Relaxed structures from a DFT study of SiH3N(CH3)2 adsorbed on Si-terminated tetragonal MoSi2(112) precovered with 1.8 C6H6 per nm²

They can include metastable forms and reference structures, such as a clean host or a free molecule. Learned potentials proposed many of the starting structures, and made any amorphous part.

A slab (C20H27Mo32NSi81), relaxed in rev-vdW-DF2 with the first 64 atoms held:
161
Lattice="12.8556 0 0 -0.0108 12.8556 0 0 0 25" pbc="T T F"
Si 0.033 0.033 6
Si 6.461 0.033 6
Si 3.244 3.247 6
Si 9.672 3.247 6
Si 0.028 6.461 6
Si 6.456 6.461 6
Si 3.239 9.675 6
Si 9.667 9.675 6
Si 4.03 0.817 6.673
Si 10.458 0.817 6.673
Si 0.814 4.031 6.673
Si 7.242 4.031 6.673
Si 4.025 7.245 6.673
Si 10.453 7.245 6.673
Si 0.808 10.459 6.673
Si 7.236 10.459 6.673
Mo 1.63 1.631 7.321
Mo 8.058 1.631 7.321
Mo 4.841 4.845 7.321
Mo 11.269 4.845 7.321
Mo 1.624 8.059 7.321
Mo 8.052 8.059 7.321
Mo 4.836 11.273 7.321
Mo 11.263 11.273 7.321
Si 5.657 2.445 7.968
Si 12.085 2.445 7.968
Si 2.44 5.659 7.968
Si 8.868 5.659 7.968
Si 5.652 8.873 7.968
Si 12.079 8.873 7.968
Si 2.435 12.087 7.968
Si 8.863 12.087 7.968
Si 0.015 0.015 8.641
Si 6.443 0.015 8.641
Si 3.226 3.229 8.641
Si 9.654 3.229 8.641
Si 0.01 6.443 8.641
Si 6.438 6.443 8.641
Si 3.221 9.657 8.641
Si 9.649 9.657 8.641
Mo 4.042 0.829 9.289
Mo 10.47 0.829 9.289
Mo 0.826 4.043 9.289
Mo 7.253 4.043 9.289
Mo 4.037 7.257 9.289
Mo 10.465 7.257 9.289
Mo 0.82 10.471 9.289
Mo 7.248 10.471 9.289
Si 1.642 1.643 9.937
Si 8.069 1.643 9.937
Si 4.853 4.857 9.937
Si 11.281 4.857 9.937
Si 1.636 8.071 9.937
Si 8.064 8.071 9.937
Si 4.847 11.285 9.937
Si 11.275 11.285 9.937
Si 5.639 2.427 10.609
Si 12.066 2.427 10.609
Si 2.422 5.641 10.609
Si 8.85 5.641 10.609
Si 5.633 8.855 10.609
Si 12.061 8.855 10.609
Si 2.417 12.069 10.609
Si 8.845 12.069 10.609
Mo 0.014 0.024 11.228
Mo 6.45 0.015 11.232
Mo 3.225 3.227 11.25
Mo 6.443 6.447 11.243
Mo 9.656 3.232 11.269
Mo 0.008 6.443 11.251
Mo 3.216 9.651 11.265
Mo 9.648 9.653 11.267
Si 0.805 4.033 11.837
Si 4.027 0.814 11.871
Si 10.444 0.819 11.869
Si 7.246 4.019 11.887
Si 4.015 7.252 11.868
Si 10.433 7.252 11.857
Si 0.817 10.444 11.887
Si 7.244 10.45 11.878
Si 1.658 1.619 12.686
Si 11.257 4.827 12.71
Si 4.847 4.866 12.732
Si 8.062 8.073 12.74
Si 4.846 11.276 12.744
Si 11.275 11.287 12.746
Si 8.068 1.65 12.751
Si 1.629 8.076 12.783
Mo 5.622 2.407 13.127
Mo 12.056 2.408 13.149
Mo 2.412 5.62 13.145
Mo 5.623 8.843 13.142
Mo 2.404 12.057 13.135
Mo 8.834 12.065 13.141
Mo 8.834 5.627 13.17
Mo 12.046 8.853 13.157
Si 0.077 0.096 13.796
Si 6.518 0.087 13.809
Si 0.069 6.448 13.807
Si 6.495 6.535 13.827
Si 3.319 3.203 13.86
Si 9.661 3.242 13.875
Si 3.236 9.695 13.887
Si 9.669 9.707 13.872
Si 0.948 3.815 14.266
Si 10.581 7.04 14.38
Si 4.14 0.564 14.477
Si 10.495 0.678 14.483
Si 6.851 4.189 14.508
Si 4.048 7.136 14.458
Si 7.04 10.541 14.481
Si 0.532 10.628 14.514
H 11.602 4.443 16.171
H 12.421 8.325 16.313
C 4.562 0.223 16.439
C 11.021 0.422 16.435
C 4.338 6.673 16.413
N 10.783 6.972 16.433
C 6.654 11.001 16.434
C 6.336 4.503 16.462
H 8.751 7.576 16.51
C 0.263 11.204 16.476
H 1.623 0.11 16.62
C 5.992 0.537 16.647
C 12.461 0.749 16.563
H 12.747 1.804 16.597
C 4.874 4.244 16.586
C 3.962 5.24 16.574
C 6.949 12.439 16.64
C 0.567 12.653 16.57
H 4.541 3.21 16.697
H 2.899 5.002 16.659
H 0.021 6.652 16.687
H 9.919 8.887 16.743
C 5.219 10.693 16.671
C 4.259 11.64 16.675
H 7.991 12.745 16.748
H 6.28 1.585 16.762
H 9.221 4.77 16.817
C 6.659 5.897 16.826
C 5.753 6.903 16.786
H 4.933 9.649 16.817
H 3.218 11.346 16.827
C 10.739 11.869 16.82
H 3.645 7.35 16.943
C 12.129 7.435 16.888
C 11.709 10.934 16.852
H 3.888 0.894 16.999
H 10.376 1.14 16.973
H 6.941 3.772 17.026
Si 10.618 5.227 16.961
C 9.703 7.84 16.99
H 6.071 7.919 17.033
H 7.332 10.342 17.006
H 0.978 10.583 17.044
H 7.679 6.109 17.134
H 9.719 11.593 17.098
H 11.464 9.931 17.19
H 12.11 7.654 17.968
H 9.63 7.722 18.085
H 10.988 5.267 18.41

A slab (C20H27Mo32NSi81), relaxed in rev-vdW-DF2 with the first 64 atoms held:
161
Lattice="12.8556 0 0 -0.0108 12.8556 0 0 0 25" pbc="T T F"
Si 0.033 0.033 6
Si 6.461 0.033 6
Si 3.244 3.247 6
Si 9.672 3.247 6
Si 0.028 6.461 6
Si 6.456 6.461 6
Si 3.239 9.675 6
Si 9.667 9.675 6
Si 4.03 0.817 6.673
Si 10.458 0.817 6.673
Si 0.814 4.031 6.673
Si 7.242 4.031 6.673
Si 4.025 7.245 6.673
Si 10.453 7.245 6.673
Si 0.808 10.459 6.673
Si 7.236 10.459 6.673
Mo 1.63 1.631 7.321
Mo 8.058 1.631 7.321
Mo 4.841 4.845 7.321
Mo 11.269 4.845 7.321
Mo 1.624 8.059 7.321
Mo 8.052 8.059 7.321
Mo 4.836 11.273 7.321
Mo 11.263 11.273 7.321
Si 5.657 2.445 7.968
Si 12.085 2.445 7.968
Si 2.44 5.659 7.968
Si 8.868 5.659 7.968
Si 5.652 8.873 7.968
Si 12.079 8.873 7.968
Si 2.435 12.087 7.968
Si 8.863 12.087 7.968
Si 0.015 0.015 8.641
Si 6.443 0.015 8.641
Si 3.226 3.229 8.641
Si 9.654 3.229 8.641
Si 0.01 6.443 8.641
Si 6.438 6.443 8.641
Si 3.221 9.657 8.641
Si 9.649 9.657 8.641
Mo 4.042 0.829 9.289
Mo 10.47 0.829 9.289
Mo 0.826 4.043 9.289
Mo 7.253 4.043 9.289
Mo 4.037 7.257 9.289
Mo 10.465 7.257 9.289
Mo 0.82 10.471 9.289
Mo 7.248 10.471 9.289
Si 1.642 1.643 9.937
Si 8.069 1.643 9.937
Si 4.853 4.857 9.937
Si 11.281 4.857 9.937
Si 1.636 8.071 9.937
Si 8.064 8.071 9.937
Si 4.847 11.285 9.937
Si 11.275 11.285 9.937
Si 5.639 2.427 10.609
Si 12.066 2.427 10.609
Si 2.422 5.641 10.609
Si 8.85 5.641 10.609
Si 5.633 8.855 10.609
Si 12.061 8.855 10.609
Si 2.417 12.069 10.609
Si 8.845 12.069 10.609
Mo 0.018 0.026 11.245
Mo 6.456 0.017 11.235
Mo 6.444 6.448 11.244
Mo 3.221 3.226 11.255
Mo 9.66 3.235 11.271
Mo 0.009 6.449 11.253
Mo 3.22 9.655 11.257
Mo 9.655 9.661 11.273
Si 10.467 0.792 11.844
Si 0.798 4.032 11.839
Si 10.444 7.231 11.847
Si 0.795 10.466 11.839
Si 4.025 0.819 11.864
Si 7.245 4.031 11.883
Si 4.019 7.248 11.863
Si 7.237 10.454 11.868
Si 1.637 1.608 12.739
Si 8.05 1.661 12.7
Si 11.266 4.836 12.742
Si 4.841 4.863 12.73
Si 1.638 8.05 12.744
Si 8.056 8.08 12.715
Si 4.845 11.288 12.737
Si 11.27 11.282 12.785
Mo 5.622 2.411 13.129
Mo 5.622 8.84 13.139
Mo 12.057 8.842 13.149
Mo 12.044 2.406 13.175
Mo 2.409 5.619 13.153
Mo 8.829 5.642 13.175
Mo 2.413 12.046 13.155
Mo 8.813 12.053 13.17
Si 0.022 0.028 13.847
Si 6.503 0.097 13.813
Si 0.021 6.445 13.824
Si 6.498 6.538 13.831
Si 3.3 3.197 13.861
Si 9.613 3.315 13.888
Si 3.29 9.64 13.872
Si 9.636 9.68 13.862
Si 10.213 0.939 14.294
Si 0.914 3.856 14.278
Si 0.871 10.337 14.278
Si 10.429 7.231 14.39
Si 4.133 0.597 14.473
Si 6.849 4.186 14.509
Si 4.08 7.077 14.461
Si 6.95 10.563 14.489
H 11.839 4.913 16.308
C 4.539 0.254 16.434
C 4.364 6.66 16.424
N 10.665 7.311 16.444
H 12.005 8.956 16.402
C 6.576 10.988 16.441
C 6.369 4.504 16.468
H 8.589 7.782 16.484
C 4.91 4.237 16.612
C 3.994 5.228 16.6
H 12.798 7.372 16.555
C 5.978 0.535 16.66
H 4.584 3.201 16.729
H 2.931 4.987 16.692
C 5.131 10.709 16.675
C 4.195 11.681 16.677
C 6.909 12.414 16.668
H 6.288 1.576 16.78
H 9.403 4.921 16.797
C 6.692 5.902 16.82
C 5.78 6.902 16.786
H 9.683 9.151 16.801
H 4.826 9.673 16.829
H 3.144 11.419 16.827
H 12.746 11.565 16.84
H 7.962 12.683 16.783
H 3.668 7.341 16.946
C 11.932 7.967 16.881
H 3.878 0.944 16.987
H 6.989 3.777 17.022
Si 10.713 5.57 17.015
H 6.091 7.924 17.019
C 9.513 8.081 16.996
H 7.235 10.305 17.005
H 7.719 6.118 17.104
H 1.5 0.578 17.202
H 10.314 11.91 17.239
C 12.383 12.532 17.2
C 0.438 0.723 17.41
C 11.019 12.724 17.427
C 10.566 1.103 17.89
C 12.832 1.957 17.869
H 0.68 2.776 18.035
H 11.942 8.072 17.978
H 9.501 1.254 18.079
C 11.47 2.142 18.12
H 9.421 7.921 18.084
H 11.111 3.095 18.515
H 10.986 5.698 18.481

A slab (C20H27Mo32NSi81), relaxed in rev-vdW-DF2 with the first 64 atoms held:
161
Lattice="12.8556 0 0 -0.0108 12.8556 0 0 0 25" pbc="T T F"
Si 0.033 0.033 6
Si 6.461 0.033 6
Si 3.244 3.247 6
Si 9.672 3.247 6
Si 0.028 6.461 6
Si 6.456 6.461 6
Si 3.239 9.675 6
Si 9.667 9.675 6
Si 4.03 0.817 6.673
Si 10.458 0.817 6.673
Si 0.814 4.031 6.673
Si 7.242 4.031 6.673
Si 4.025 7.245 6.673
Si 10.453 7.245 6.673
Si 0.808 10.459 6.673
Si 7.236 10.459 6.673
Mo 1.63 1.631 7.321
Mo 8.058 1.631 7.321
Mo 4.841 4.845 7.321
Mo 11.269 4.845 7.321
Mo 1.624 8.059 7.321
Mo 8.052 8.059 7.321
Mo 4.836 11.273 7.321
Mo 11.263 11.273 7.321
Si 5.657 2.445 7.968
Si 12.085 2.445 7.968
Si 2.44 5.659 7.968
Si 8.868 5.659 7.968
Si 5.652 8.873 7.968
Si 12.079 8.873 7.968
Si 2.435 12.087 7.968
Si 8.863 12.087 7.968
Si 0.015 0.015 8.641
Si 6.443 0.015 8.641
Si 3.226 3.229 8.641
Si 9.654 3.229 8.641
Si 0.01 6.443 8.641
Si 6.438 6.443 8.641
Si 3.221 9.657 8.641
Si 9.649 9.657 8.641
Mo 4.042 0.829 9.289
Mo 10.47 0.829 9.289
Mo 0.826 4.043 9.289
Mo 7.253 4.043 9.289
Mo 4.037 7.257 9.289
Mo 10.465 7.257 9.289
Mo 0.82 10.471 9.289
Mo 7.248 10.471 9.289
Si 1.642 1.643 9.937
Si 8.069 1.643 9.937
Si 4.853 4.857 9.937
Si 11.281 4.857 9.937
Si 1.636 8.071 9.937
Si 8.064 8.071 9.937
Si 4.847 11.285 9.937
Si 11.275 11.285 9.937
Si 5.639 2.427 10.609
Si 12.066 2.427 10.609
Si 2.422 5.641 10.609
Si 8.85 5.641 10.609
Si 5.633 8.855 10.609
Si 12.061 8.855 10.609
Si 2.417 12.069 10.609
Si 8.845 12.069 10.609
Mo 0.018 0.019 11.244
Mo 6.441 0.024 11.232
Mo 6.449 6.443 11.226
Mo 9.647 9.654 11.249
Mo 3.223 3.231 11.269
Mo 9.656 3.232 11.27
Mo 0.011 6.44 11.257
Mo 3.214 9.654 11.266
Si 10.454 7.235 11.841
Si 4.021 0.827 11.879
Si 10.444 0.82 11.883
Si 0.822 4.014 11.852
Si 7.244 4.019 11.871
Si 4.013 7.255 11.884
Si 0.816 10.449 11.871
Si 7.234 10.455 11.869
Si 1.646 1.641 12.734
Si 11.257 4.83 12.72
Si 4.852 4.86 12.749
Si 8.042 8.086 12.687
Si 4.837 11.287 12.743
Si 11.28 11.278 12.731
Si 8.072 1.644 12.751
Si 1.639 8.067 12.782
Mo 5.632 2.422 13.144
Mo 5.624 8.848 13.129
Mo 12.041 8.843 13.144
Mo 2.402 12.06 13.148
Mo 8.82 12.051 13.121
Mo 12.057 2.405 13.16
Mo 2.428 5.633 13.161
Mo 8.835 5.629 13.155
Si 0.097 0.076 13.828
Si 6.509 0.097 13.808
Si 0.027 6.496 13.82
Si 6.513 6.514 13.79
Si 9.668 3.234 13.874
Si 3.268 3.252 13.882
Si 3.255 9.676 13.885
Si 9.619 9.744 13.857
Si 10.257 7.365 14.274
Si 0.659 4.12 14.369
Si 10.585 0.449 14.496
Si 4.103 0.635 14.483
Si 7.067 4.104 14.487
Si 4.182 7.031 14.509
Si 0.654 10.506 14.465
Si 6.971 10.583 14.476
H 1.494 1.779 16.184
H 11.313 4.815 16.278
C 4.564 0.26 16.435
H 11.601 3.064 16.375
N 0.504 4.272 16.425
C 6.841 4.659 16.435
C 0.16 10.774 16.42
C 6.63 11.015 16.441
H 1.831 5.935 16.456
C 7.194 6.094 16.538
C 4.806 6.809 16.458
C 6.263 7.085 16.528
C 10.834 12.755 16.453
C 6.001 0.558 16.639
H 8.254 6.359 16.561
H 6.596 8.125 16.555
H 11.353 9.321 16.637
C 11.584 10.386 16.557
C 10.581 11.291 16.561
C 6.944 12.447 16.645
H 6.303 1.602 16.746
H 0.114 6.338 16.672
C 5.192 10.723 16.683
H 9.549 10.951 16.66
C 4.244 11.682 16.68
C 11.922 4.038 16.767
C 5.426 4.421 16.818
C 4.514 5.412 16.846
H 4.901 9.683 16.846
H 3.2 11.4 16.833
C 0.373 12.185 16.814
H 7.991 12.735 16.759
C 12.225 0.226 16.85
C 0.9 5.614 16.938
H 10.098 0.499 17
H 3.907 0.94 17.006
H 7.548 4.008 16.978
H 4.206 7.541 17.025
H 0.833 10.079 16.953
H 7.302 10.346 17.006
Si 1.551 2.929 17.11
H 5.127 3.405 17.088
H 1.385 12.503 17.077
H 12.418 1.246 17.174
H 3.501 5.189 17.164
H 2.923 3.435 17.29
H 11.782 4.08 17.859
H 1.015 5.596 18.035
H 0.95 2.635 18.447

A slab (C20H27Mo32NSi81), relaxed in rev-vdW-DF2 with the first 64 atoms held:
161
Lattice="12.8556 0 0 -0.0108 12.8556 0 0 0 25" pbc="T T F"
Si 0.033 0.033 6
Si 6.461 0.033 6
Si 3.244 3.247 6
Si 9.672 3.247 6
Si 0.028 6.461 6
Si 6.456 6.461 6
Si 3.239 9.675 6
Si 9.667 9.675 6
Si 4.03 0.817 6.673
Si 10.458 0.817 6.673
Si 0.814 4.031 6.673
Si 7.242 4.031 6.673
Si 4.025 7.245 6.673
Si 10.453 7.245 6.673
Si 0.808 10.459 6.673
Si 7.236 10.459 6.673
Mo 1.63 1.631 7.321
Mo 8.058 1.631 7.321
Mo 4.841 4.845 7.321
Mo 11.269 4.845 7.321
Mo 1.624 8.059 7.321
Mo 8.052 8.059 7.321
Mo 4.836 11.273 7.321
Mo 11.263 11.273 7.321
Si 5.657 2.445 7.968
Si 12.085 2.445 7.968
Si 2.44 5.659 7.968
Si 8.868 5.659 7.968
Si 5.652 8.873 7.968
Si 12.079 8.873 7.968
Si 2.435 12.087 7.968
Si 8.863 12.087 7.968
Si 0.015 0.015 8.641
Si 6.443 0.015 8.641
Si 3.226 3.229 8.641
Si 9.654 3.229 8.641
Si 0.01 6.443 8.641
Si 6.438 6.443 8.641
Si 3.221 9.657 8.641
Si 9.649 9.657 8.641
Mo 4.042 0.829 9.289
Mo 10.47 0.829 9.289
Mo 0.826 4.043 9.289
Mo 7.253 4.043 9.289
Mo 4.037 7.257 9.289
Mo 10.465 7.257 9.289
Mo 0.82 10.471 9.289
Mo 7.248 10.471 9.289
Si 1.642 1.643 9.937
Si 8.069 1.643 9.937
Si 4.853 4.857 9.937
Si 11.281 4.857 9.937
Si 1.636 8.071 9.937
Si 8.064 8.071 9.937
Si 4.847 11.285 9.937
Si 11.275 11.285 9.937
Si 5.639 2.427 10.609
Si 12.066 2.427 10.609
Si 2.422 5.641 10.609
Si 8.85 5.641 10.609
Si 5.633 8.855 10.609
Si 12.061 8.855 10.609
Si 2.417 12.069 10.609
Si 8.845 12.069 10.609
Mo 0.015 0.022 11.232
Mo 6.447 0.02 11.242
Mo 0.021 6.442 11.23
Mo 3.218 9.655 11.25
Mo 3.228 3.232 11.269
Mo 9.65 3.228 11.265
Mo 6.436 6.441 11.256
Mo 9.642 9.653 11.265
Si 4.026 7.235 11.844
Si 4.017 0.822 11.885
Si 10.447 0.825 11.877
Si 0.817 4.016 11.87
Si 7.25 4.011 11.852
Si 10.439 7.255 11.881
Si 7.244 10.449 11.87
Si 0.806 10.456 11.871
Si 8.073 1.641 12.741
Si 4.826 4.832 12.718
Si 11.282 4.862 12.749
Si 1.613 8.087 12.688
Si 4.853 11.281 12.73
Si 11.265 11.285 12.743
Si 1.644 1.643 12.753
Si 8.069 8.065 12.778
Mo 12.059 2.417 13.138
Mo 5.612 8.847 13.146
Mo 12.051 8.845 13.132
Mo 2.396 12.053 13.127
Mo 8.831 12.058 13.143
Mo 5.628 2.408 13.158
Mo 2.403 5.627 13.163
Mo 8.85 5.629 13.152
Si 0.082 0.096 13.809
Si 6.527 0.076 13.823
Si 0.082 6.514 13.8
Si 6.445 6.516 13.818
Si 3.236 3.229 13.872
Si 9.7 3.256 13.872
Si 9.681 9.672 13.885
Si 3.194 9.753 13.861
Si 3.801 7.385 14.276
Si 7.036 4.171 14.369
Si 4.168 0.462 14.504
Si 10.529 0.633 14.48
Si 0.616 4.098 14.484
Si 10.593 7.023 14.499
Si 7.096 10.506 14.466
Si 0.542 10.581 14.479
H 5.194 2.986 16.299
H 4.747 4.705 16.304
C 10.985 0.254 16.435
N 6.841 4.322 16.427
C 0.327 4.599 16.438
H 8.253 6.676 16.401
C 6.638 10.811 16.421
C 0.2 11.01 16.442
H 7.603 2.346 16.459
C 11.153 6.75 16.457
C 4.465 12.805 16.465
C 12.421 0.552 16.642
C 0.681 6.029 16.585
H 1.741 6.291 16.642
C 12.607 7.021 16.575
H 0.083 8.06 16.634
C 5.206 10.432 16.579
C 4.208 11.342 16.588
C 0.511 12.443 16.648
C 5.425 3.961 16.748
H 4.97 9.368 16.664
C 11.618 10.716 16.681
H 3.175 11.007 16.696
C 10.668 11.674 16.676
C 5.867 0.275 16.836
H 12.724 1.596 16.752
H 8.802 3.593 16.84
C 11.755 4.352 16.777
C 10.843 5.343 16.801
H 11.327 9.676 16.841
H 9.626 11.388 16.827
C 6.865 12.227 16.793
H 1.558 12.733 16.764
H 3.739 0.554 17.021
H 10.323 0.932 17.002
C 7.761 3.292 16.997
H 11.449 3.33 17.017
H 1.016 3.933 16.986
H 5.852 6.739 16.972
H 10.54 7.471 17.025
H 7.315 10.121 16.955
H 0.873 10.341 17.004
H 7.879 12.545 17.046
H 9.816 5.121 17.084
Si 7.134 6.001 17.098
H 6.078 1.293 17.154
H 5.28 3.922 17.842
H 7.568 3.154 18.074
H 7.458 5.765 18.538
